{"compound": "tetragonal Ca5Mn2Sn2Te3", "space_group": "I4/mmm", "method": "r2SCAN", "E_f [eV/atom]": -1.2}
{"compound": "tetragonal LiNiRhF6", "space_group": "P42nm", "method": "PBE", "volume [A^3/atom]": 11}